Simulation summary

* aluminum at the Σ13 (431)[$\bar{1}$11] symmetric tilt boundary of body-centered cubic Mo, area per solute atom of 1.01 nm²: DFT-r2SCAN (remark: only its sign was checked against measurements) change in ideal work of separation per segregant atom, Rice-Wang thermodynamic model, segregant at its most favourable site on either fracture surface (negative if embrittling) -0.82 eV, W$_{sep}$(segregated) − W$_{sep}$(clean), solute at the lowest-energy site on either fracture surface -0.13 J m⁻²
* P at the Σ17 (410)[001] symmetric tilt grain boundary in fcc Cu, one solute atom per 0.79 nm²: DFT-r2SCAN (remark: only its sign was checked against measurements) change in ideal work of separation per segregant atom, Rice-Wang thermodynamic model, segregant at its most favourable site on either fracture surface (negative if embrittling) -0.83 eV, W$_{sep}$(segregated) − W$_{sep}$(clean), solute at the lowest-energy site on either fracture surface -0.17 J m⁻²
* interfacial Nb at coincident Mo(001)/TiN(001), A = 0.79 nm² per solute, coincidence lattice of 8:9 surface meshes, azimuthal rotation 45°, TiN strained by -0.7% and -0.7%: DFT-r2SCAN (remark: this method missed its lab check; an idealized interface, with no sites tried inside the TiN; may not be fully relaxed) ΔW$_{sep}$ per solute atom (Rice-Wang), solute on the TiN fracture surface, negative for embrittlement 4.56 eV, change in work of separation per unit area, solute on the TiN fracture surface 0.92 J m⁻²
* interstitial N at the coincidence interface of Al3Sc(111) with two sheets of graphene, one solute atom per 0.87 nm², matched at 3:16 surface cells, rotated by 30°, graphene strained by 1.8% and 1.8%: RPBE+D4 (remark: the same calculation in r2SCAN missed its lab check; an idealized interface, with no sites tried inside the graphene) Rice-Wang work-of-separation change ΔW$_{sep}$ per segregated atom ending up on the exposed graphene (positive if strengthening) 5.51 eV